Simulation summary

Compound, Space group, Case, experimental value, Functional, Result
CuCrS2, R3m, -, -, r2SCAN and PBEsol+U, highest longitudinal piezoelectric constant e 0.33 C/m2; maximum longitudinal piezoelectric strain constant 1.9 pC/N; highest shear-mode piezoelectric charge coefficient 3.6 pC/N; abs(d_h) 0.7 pC/N; largest longitudinal open-circuit electric field per unit uniaxial stress 12.8 mV m/N; maximum thickness-mode electromechanical coupling coefficient k_t² 0.3 %
matlockite (PbClF), P4/nmm, -, "formation enthalpy -534.7 kJ/mol, or -1.847 eV/atom (298 K)", DFT (r2SCAN), ΔH_f -2.04 eV per atom
AuNaO2, Cmcm, -, -, r2SCAN+SOC, undoped Seebeck coefficient at 900 K in the density-of-states scattering model -745 μV K⁻¹
TlCuAsO4, C2/c, at 600 K, -, DFT (r2SCAN), phonon thermal conductivity in the a direction inside one 100 nm grain 0.65 W m-1 K-1; grain-interior phonon thermal conductivity parallel to b at 100 nm grain size 0.90 W m-1 K-1; phonon thermal conductivity in the c direction inside one 100 nm grain 0.49 W m-1 K-1